DFT results

Crystal; Symmetry; Theory; Elastic constant (C44) [GPa]; Elastic constant (C55) [GPa]; Elastic constant (C66) [GPa]; Elastic constant (C15) [GPa]; Elastic constant (C25) [GPa]; Elastic constant (C35) [GPa]
SrCu2(SeO3)2Cl2; P2_1, No. 4; r2SCAN meta-GGA; 38.3; 19.6; 22.4; -0.9; 1.2; -1.1